{"compound": "rutile TiO2 with 2 Sc for Ti and 2 interstitial H in 8 formula units", "system": "lowest arrangement found, stress-free, space group P1, the ideal rutile cell's axes a ≤ b, single domain at 0 K and fixed strain", "method": "r²SCAN+rVV10 with PBEsol's Born charges and ε∞", "remark": "this method missed its lab check; undoped rutile TiO2 comes out much too soft", "permittivity between fields of ±1 MV/cm (along c)": 42.7, "polarization induced by 1 MV/cm (along c, in the stiffer sense) [μC/cm²]": 3.67, "energy density stored at 1 MV/cm (along c, in the stiffer sense) [J/cm³]": 1.82, "polarization induced by 1 MV/cm (along c, in the softer sense) [μC/cm²]": 3.72, "energy density stored at 1 MV/cm (along c, in the softer sense) [J/cm³]": 1.85}
{"compound": "gaseous PI2⁺", "system": "singlet, cation of: phosphorus diiodide", "method": "ωB97X-D3(BJ)", "Hirshfeld charge on the P atom [e]": 0.34, "Hirshfeld charge on each I atom [e]": 0.33}